First-principles data

Within HSE03, MgLa$_2$Pt$_3$Zn$_4$ intermetallic (C222) is found to have a density of states within about 0.4 eV of the Fermi level of 0.456 states/eV per atom.